Simulation summary

r2SCAN+rVV10 gives a single oxygen adatom supported on monolayer HfS2 in the 1T phase a nearest-neighbor S distance at the saddle point of the minimum-barrier hop of 1.52 angstrom, an adatom height at the transition state of the easiest hop, relative to the clean surface's outermost atom of 1.32 angstrom, a q_Bader(TS), lowest-barrier hop of -1.16 e and an absolute value of the Hirshfeld-projected spin moment on the adatom, easiest-hop TS of 0.00 Bohr magnetons.